Computed values

Formula; System; Theory; Remark; Result
amorphous In-Ga oxide (In:Ga = 1:5); "O atom (bonded to 1 In and 2 Ga; to 2 In and 2 Ga without the defect; 2.55 Å from the defect) at interstitial H (charge -1; as a hydroxyl; nearest metals In at 2.5 Å, Ga at 2.6 Å, Ga at 2.6 Å, In at 3.0 Å and Ga at 3.2 Å)"; LAK on r2SCAN geometries; "such values missed their lab check; a learned potential made the glass; metals trap two of the electrons, and in HSE06 such forms are almost never as stable as charge +1"; ¹⁷O quadrupolar coupling constant C_Q 3.89 MHz
amorphous phase of In-Ga-Zn-O with 5:1:6 cation stoichiometry; "O atom (bonded to 2 In and 2 Zn; 3.63 Å from the defect) at an O vacancy holding one H (charge -1; as H on metal; the missing O was bonded to 2 In and 1 Ga; nearest metals Ga at 1.6 Å, In at 1.7 Å, In at 2.4 Å, Zn at 3.3 Å and Zn at 3.7 Å)"; HSE06 on r2SCAN geometries; "such values missed their lab check; a learned potential made the glass; it may ionize in a larger cell; metals trap two of the electrons, and in HSE06 such forms are almost never as stable as charge +1"; ¹⁷O quadrupolar coupling constant C_Q 4.51 MHz
non-crystalline Ga-Zn oxide of metal composition Ga:Zn = 2:1; "O atom (bonded to 2 Ga and 1 Zn; 3.26 Å from the defect) at an O vacancy holding one H (charge -1; as H on metal; the missing O was bonded to 2 Ga and 1 Zn; nearest metals Ga at 1.8 Å, Ga at 1.9 Å, Ga at 3.1 Å, Ga at 3.1 Å and Zn at 3.3 Å)"; HSE06 on r2SCAN geometries; "such values missed their lab check; a learned potential made the glass; metals trap two of the electrons"; ¹⁷O quadrupolar coupling constant C_Q 5.60 MHz
non-crystalline In-Zn oxide of metal composition In:Zn = 1:2; "O atom (bonded to 2 In and 2 Zn; 3.23 Å from the defect) at interstitial H (charge -1; as H on metal; nearest metals Zn at 1.6 Å, In at 2.2 Å, Zn at 2.4 Å, In at 3.1 Å and Zn at 3.1 Å)"; r2SCAN; "such values missed their lab check; a learned potential made the glass; usually not the lowest form at this charge"; "¹⁷O quadrupolar coupling constant C_Q 2.63 MHz; electric field gradient asymmetry parameter 0.56"
non-crystalline Ga-Zn oxide of metal composition Ga:Zn = 1:1; "O atom (bonded to 1 Ga and 3 Zn; 2.82 Å from the defect) at an O vacancy (charge 0; the missing O was bonded to 2 Ga and 1 Zn; nearest metals Zn at 1.5 Å, Ga at 1.6 Å, Ga at 2.5 Å, Zn at 3.0 Å and Ga at 3.3 Å)"; r2SCAN; "such values missed their lab check; a learned potential made the glass; the sign means little, as η is near 1"; "¹⁷O quadrupolar coupling constant C_Q -1.31 MHz; electric field gradient asymmetry parameter 0.98"
amorphous phase of In-Ga-Zn-O with 10:1:1 cation stoichiometry; "O atom (neighbours Ga at 1.84 Å (which has 4 O), Zn at 1.87 Å (4 O), In at 2.12 Å (5 O); 3.0 Å from the defect) at interstitial H (charge -1; as H on metal; nearest metals In at 1.8 Å, In at 2.8 Å, Zn at 2.9 Å, Ga at 3.2 Å and In at 3.2 Å)"; r2SCAN; "such values missed their lab check; a learned potential made the glass; usually not the lowest form at this charge; includes a lasting rearrangement of the glass"; "¹⁷O quadrupolar coupling constant C_Q 4.69 MHz; electric field gradient asymmetry parameter 0.29"
amorphous In-Ga-Zn oxide (In:Ga:Zn = 5:1:3); "O atom (bonded to 2 In and 1 Zn; 2.90 Å from the defect) at an O vacancy with one H 2.5 Å away (charge -1; as H on metal; the missing O was bonded to 2 In, 1 Ga and 1 Zn; the metals nearest to the vacant site are In at 1.8 Å, In at 1.9 Å, In at 2.7 Å, In at 3.3 Å and Ga at 3.6 Å)"; r2SCAN; "such values missed their lab check; a learned potential made the glass; it may ionize in a larger cell; metals trap two of the electrons, and in HSE06 such forms are almost never as stable as charge +1"; "¹⁷O quadrupolar coupling constant C_Q 3.31 MHz; electric field gradient asymmetry parameter 0.81"
amorphous In-Ga oxide (In:Ga = 2:1); "O atom (bonded to 2 In and 1 Ga; 3.32 Å from the defect) at an O vacancy holding one H (charge -1; as H on metal; the missing O was bonded to 2 In and 1 Ga; nearest metals Ga at 1.9 Å, In at 2.2 Å, In at 2.3 Å, In at 3.0 Å and In at 3.6 Å)"; HSE06 on r2SCAN geometries; "such values missed their lab check; a learned potential made the glass; it may ionize in a larger cell; metals trap two of the electrons, and in HSE06 such forms are almost never as stable as charge +1; includes a lasting rearrangement of the glass"; ¹⁷O quadrupolar coupling constant C_Q 4.60 MHz
amorphous In-Zn oxide (In:Zn = 5:1); "O atom (bonded to 4 In; 3.39 Å from the defect) at an O vacancy holding one H (charge +1; as H on metal; the missing O was bonded to 4 In; nearest metals In at 2.0 Å, In at 2.3 Å, In at 2.5 Å, In at 2.9 Å and Zn at 3.4 Å)"; r2SCAN; "such values missed their lab check; a learned potential made the glass; the sign means little, as η is near 1"; "¹⁷O quadrupolar coupling constant C_Q 1.41 MHz; electric field gradient asymmetry parameter 0.95"
amorphous In-Ga-Zn oxide (In:Ga:Zn = 1:4:1); "O atom (bonded to 1 In, 1 Ga and 2 Zn; 3.88 Å from the defect) at interstitial H (charge +1; as a hydroxyl; nearest metals Ga at 2.4 Å, Zn at 2.5 Å, In at 2.6 Å, In at 2.8 Å and Zn at 3.4 Å)"; r2SCAN; "such values missed their lab check; a learned potential made the glass"; "¹⁷O quadrupolar coupling constant C_Q 4.21 MHz; electric field gradient asymmetry parameter 0.33"
amorphous InGaZnO4; "O atom (neighbours Ga at 1.85 Å (which has 4 O), Zn at 2.01 Å (2 O), In at 2.11 Å (5 O); 3.26 Å from the defect) at an O vacancy with one H 2.2 Å away (charge -1; as H on metal; the missing O was bonded to 1 Ga and 2 Zn; the metals nearest to the vacant site are Zn at 1.6 Å, Ga at 1.7 Å, Zn at 1.7 Å, Zn at 2.7 Å and Zn at 3.3 Å)"; HSE06 on r2SCAN geometries; "such values missed their lab check; a learned potential made the glass; it may ionize in a larger cell; metals trap two of the electrons, and in HSE06 such forms are almost never as stable as charge +1"; "¹⁷O quadrupolar coupling constant C_Q 6.00 MHz; electric field gradient asymmetry parameter 0.24"
non-crystalline In-Zn oxide of metal composition In:Zn = 1:5; "O atom (bonded to 1 In and 3 Zn; 3.76 Å from the defect) at interstitial H (charge -1; as a hydroxyl; nearest metals Zn at 2.3 Å, Zn at 2.3 Å, Zn at 2.5 Å, Zn at 2.5 Å and In at 2.6 Å)"; LAK on r2SCAN geometries; "such values missed their lab check; a learned potential made the glass; it may ionize in a larger cell; metals trap two of the electrons, and in HSE06 such forms are almost never as stable as charge +1"; ¹⁷O quadrupolar coupling constant C_Q -3.10 MHz
amorphous Ga2O3; "O atom (bonded to 3 Ga; to 2 Ga without the defect; 2.08 Å from the defect) at interstitial H (charge -1; as H on metal; nearest metals Ga at 1.5 Å, Ga at 2.5 Å, Ga at 2.8 Å, Ga at 3.2 Å and Ga at 3.4 Å)"; r2SCAN; "such values missed their lab check; a learned potential made the glass; usually not the lowest form at this charge"; "¹⁷O quadrupolar coupling constant C_Q 5.84 MHz; electric field gradient asymmetry parameter 0.75"
amorphous phase of In-Ga-Zn-O with 3:2:1 cation stoichiometry; "O atom (of a hydroxyl; neighbours Ga at 2.04 Å (which has 5 O), In at 2.23 Å (6 O), In at 2.32 Å (6 O); H at 0.969 Å; 0.97 Å from the defect) at interstitial H (charge -1; as a hydroxyl; nearest metals Ga at 2.5 Å, In at 2.7 Å, In at 2.9 Å, In at 2.9 Å and In at 3.0 Å)"; r2SCAN; "such values missed their lab check; a learned potential made the glass; it may ionize in a larger cell; metals trap two of the electrons, and in HSE06 such forms are almost never as stable as charge +1; includes a lasting rearrangement of the glass"; "¹⁷O quadrupolar coupling constant C_Q -6.73 MHz; electric field gradient asymmetry parameter 0.55"
non-crystalline In-Zn oxide of metal composition In:Zn = 2:1; "O atom (bonded to 3 In; 2.79 Å from the defect) at an O vacancy holding one H (charge +1; as H on metal; the missing O was bonded to 3 In and 1 Zn; nearest metals In at 2.1 Å, Zn at 2.4 Å, In at 2.6 Å, In at 2.7 Å and In at 3.0 Å)"; HSE06 on r2SCAN geometries; "such values missed their lab check; a learned potential made the glass; includes a lasting rearrangement of the glass"; ¹⁷O quadrupolar coupling constant C_Q 4.29 MHz
amorphous Ga-Zn oxide (Ga:Zn = 5:1); O atom (bonded to 2 Ga and 1 Zn at 1.82 to 2.05 Å), defect-free, quenched sample 8; LAK on r2SCAN geometries; "such values missed their lab check; a learned potential made the glass; the sign means little, as η is near 1"; ¹⁷O quadrupolar coupling constant C_Q -4.61 MHz
amorphous phase of In-Ga-Zn-O with 1:3:6 cation stoichiometry; O atom (bonded to 1 In, 1 Ga and 2 Zn at 1.83 to 2.53 Å), quenched sample no. 5, free of defects; LAK on r2SCAN geometries; "such values missed their lab check; a learned potential made the glass"; ¹⁷O quadrupolar coupling constant C_Q 4.44 MHz
non-crystalline In-Ga oxide of metal composition In:Ga = 1:1; "O atom (bonded to 1 In and 3 Ga; 3.52 Å from the defect) at interstitial H (charge -1; as a hydroxyl; nearest metals Ga at 2.4 Å, In at 2.7 Å, In at 2.8 Å, Ga at 3.0 Å and Ga at 3.1 Å)"; HSE06 on r2SCAN geometries; "such values missed their lab check; a learned potential made the glass; it may ionize in a larger cell; metals trap two of the electrons, and in HSE06 such forms are almost never as stable as charge +1; the sign means little, as η is near 1"; ¹⁷O quadrupolar coupling constant C_Q -3.72 MHz
non-crystalline Ga-Zn oxide of metal composition Ga:Zn = 1:2; "O atom (bonded to 1 Ga and 3 Zn; 3.80 Å from the defect) at interstitial H (charge -1; as a hydroxyl; nearest metals Zn at 2.3 Å, Zn at 2.4 Å, Zn at 2.4 Å, Zn at 2.7 Å and Ga at 2.9 Å)"; r2SCAN; "such values missed their lab check; a learned potential made the glass; it may ionize in a larger cell; metals trap two of the electrons, and in HSE06 such forms are almost never as stable as charge +1; includes a lasting rearrangement of the glass"; "¹⁷O quadrupolar coupling constant C_Q 5.48 MHz; electric field gradient asymmetry parameter 0.64"
amorphous phase of In-Ga-Zn-O with 1:3:2 cation stoichiometry; "O atom (bonded to 2 Ga and 1 Zn; 3.35 Å from the defect) at an O vacancy (charge +2; the missing O was bonded to 2 In and 1 Ga; nearest metals In at 2.2 Å, Ga at 2.8 Å, In at 3.0 Å, Zn at 3.2 Å and Ga at 3.3 Å)"; HSE06 on r2SCAN geometries; "such values missed their lab check; a learned potential made the glass"; ¹⁷O quadrupolar coupling constant C_Q 5.37 MHz
amorphous phase of In-Ga-Zn-O with 2:3:1 cation stoichiometry; "O atom (bonded to 2 In and 1 Ga; 3.28 Å from the defect) at an O vacancy (charge +2; the missing O was bonded to 2 In and 2 Ga; nearest metals Ga at 2.4 Å, In at 2.5 Å, Ga at 2.6 Å, In at 2.9 Å and In at 3.6 Å)"; r2SCAN; "such values missed their lab check; a learned potential made the glass"; "¹⁷O quadrupolar coupling constant C_Q 5.36 MHz; electric field gradient asymmetry parameter 0.21"
amorphous In-Ga oxide (In:Ga = 1:2); O atom (bonded to 2 In and 2 Ga at 1.84 to 2.38 Å), defect-free, quenched sample 8; r2SCAN with semicore states; "such values missed their lab check; a learned potential made the glass"; ¹⁷O quadrupolar coupling constant C_Q 3.60 MHz
non-crystalline In-Zn oxide of metal composition In:Zn = 1:3; "O atom (bonded to 2 In and 2 Zn; 2.80 Å from the defect) at an O vacancy with one H 3.5 Å away (charge -1; as H on metal; the missing O was bonded to 1 In and 3 Zn; the metals nearest to the vacant site are Zn at 1.5 Å, Zn at 2.0 Å, Zn at 2.1 Å, In at 2.1 Å and In at 3.5 Å)"; HSE06 on r2SCAN geometries; "such values missed their lab check; a learned potential made the glass; it may ionize in a larger cell; metals trap two of the electrons, and in HSE06 such forms are almost never as stable as charge +1"; ¹⁷O quadrupolar coupling constant C_Q 4.29 MHz
amorphous phase of In-Ga-Zn-O with 3:1:1 cation stoichiometry; "O atom (bonded to 4 In; 2.74 Å from the defect) at an O vacancy (charge 0; the missing O was bonded to 4 In; nearest metals In at 1.9 Å, In at 2.3 Å, In at 2.6 Å, In at 2.6 Å and In at 2.8 Å)"; LAK on r2SCAN geometries; "such values missed their lab check; a learned potential made the glass; it may ionize in a larger cell"; ¹⁷O quadrupolar coupling constant C_Q 3.05 MHz
non-crystalline In-Zn oxide of metal composition In:Zn = 1:1; "O atom (bonded to 3 In and 1 Zn; 3.65 Å from the defect) at interstitial H (charge -1; as a hydroxyl; nearest metals In at 2.5 Å, In at 2.7 Å, In at 2.8 Å, In at 2.8 Å and In at 3.1 Å)"; r2SCAN; "such values missed their lab check; a learned potential made the glass; it may ionize in a larger cell; metals trap two of the electrons, and in HSE06 such forms are almost never as stable as charge +1; the sign means little, as η is near 1"; "¹⁷O quadrupolar coupling constant C_Q -1.78 MHz; electric field gradient asymmetry parameter 0.94"
amorphous In-Ga-Zn oxide (In:Ga:Zn = 2:1:2); "O atom (of a hydroxyl; neighbours Zn at 2.06 Å (which has 4 O), In at 2.17 Å (6 O), In at 2.36 Å (4 O); H at 0.993 Å; 0.99 Å from the defect) at interstitial H (charge -1; as a hydroxyl; nearest metals In at 2.6 Å, Zn at 2.6 Å, Zn at 2.6 Å, In at 2.7 Å and In at 2.8 Å)"; HSE06 on r2SCAN geometries; "such values missed their lab check; a learned potential made the glass; it may ionize in a larger cell; metals trap two of the electrons, and in HSE06 such forms are almost never as stable as charge +1"; "¹⁷O quadrupolar coupling constant C_Q -4.63 MHz; electric field gradient asymmetry parameter 0.70"
amorphous phase of In-Ga-Zn-O with 2:1:3 cation stoichiometry; "O atom (neighbours Zn at 2.03 Å (which has 4 O), In at 2.10 Å (5 O), Zn at 2.17 Å (5 O), In at 2.17 Å (6 O); 3.36 Å from the defect) at an O vacancy (charge 0; the missing O was bonded to 2 In and 2 Zn; nearest metals Zn at 1.4 Å, In at 1.8 Å, Zn at 1.9 Å, In at 2.5 Å and In at 3.5 Å)"; r2SCAN; "such values missed their lab check; a learned potential made the glass"; "¹⁷O quadrupolar coupling constant C_Q 1.94 MHz; electric field gradient asymmetry parameter 0.52"
amorphous phase of In-Ga-Zn-O with 2:1:1 cation stoichiometry; "O atom (bonded to 4 In; 3.30 Å from the defect) at an O vacancy (charge +2; the missing O was bonded to 2 In and 1 Ga; nearest metals In at 2.0 Å, In at 2.3 Å, Ga at 2.5 Å, In at 3.1 Å and In at 3.4 Å)"; LAK on r2SCAN geometries; "such values missed their lab check; a learned potential made the glass; includes a lasting rearrangement of the glass"; ¹⁷O quadrupolar coupling constant C_Q 1.81 MHz
amorphous phase of In-Ga-Zn-O with 4:1:1 cation stoichiometry; "O atom (bonded to 4 In; 2.89 Å from the defect) at interstitial H (charge -1; as a hydroxyl; nearest metals Ga at 2.4 Å, In at 2.7 Å, In at 2.7 Å, In at 2.9 Å and In at 3.1 Å)"; r2SCAN; "such values missed their lab check; a learned potential made the glass; metals trap two of the electrons, and in HSE06 such forms are almost never as stable as charge +1; includes a lasting rearrangement of the glass"; "¹⁷O quadrupolar coupling constant C_Q -2.64 MHz; electric field gradient asymmetry parameter 0.71"
non-crystalline Ga-Zn oxide of metal composition Ga:Zn = 1:5; "O atom (bonded to 1 Ga and 3 Zn; 3.78 Å from the defect) at an O vacancy holding one H (charge -1; as H on metal; the missing O was bonded to 1 Ga and 3 Zn; nearest metals Ga at 1.6 Å, Zn at 1.8 Å, Zn at 2.1 Å, Zn at 2.7 Å and Ga at 3.2 Å)"; r2SCAN; "such values missed their lab check; a learned potential made the glass; metals trap two of the electrons, and in HSE06 such forms are almost never as stable as charge +1"; "¹⁷O quadrupolar coupling constant C_Q 1.25 MHz; electric field gradient asymmetry parameter 0.69"
amorphous In2O3; "O atom (bonded to 3 In; 1.78 Å from the defect) at interstitial H (charge +1; as a hydroxyl; nearest metals In at 2.4 Å, In at 2.7 Å, In at 2.8 Å, In at 2.9 Å and In at 3.7 Å)"; HSE06 on r2SCAN geometries; "such values missed their lab check; a learned potential made the glass; the sign means little, as η is near 1"; ¹⁷O quadrupolar coupling constant C_Q 3.52 MHz